First-principles data

rev-vdW-DF2 run on C at the coincidence interface between Mo(110) and bilayer graphene, one solute atom per 1.12 nm², matched at 16:22 surface cells, rotated by 6.2°, graphene strained by -0.1% and -2.6% (remark: the same calculation in r2SCAN missed its lab check; an idealized interface, with no sites tried inside the graphene) finished: free-surface minus interface segregation energy per solute atom (Rice-Wang, negative = embrittling), with the solute on the Mo fracture surface = 0.23 eV
LAK on r²SCAN geometries run on amorphous In-Zn oxide (In:Zn = 1:2), In atom (bonded to 6 O; 3.95 Å from the defect) at an O vacancy with one H 2.4 Å away (charge -1; as H on metal; the missing O was bonded to 2 In and 2 Zn; the metals nearest to the vacant site are In at 1.8 Å, Zn at 2.2 Å, In at 2.4 Å, Zn at 2.4 Å and Zn at 3.5 Å) (remark: such values missed their lab check, which had only other elements; a learned potential made the glass; it may ionize in a larger cell; metals trap two of the electrons, and in HSE06 such forms are almost never as stable as charge +1) finished: ¹¹⁵In nuclear quadrupole coupling constant (C_Q) = 190 MHz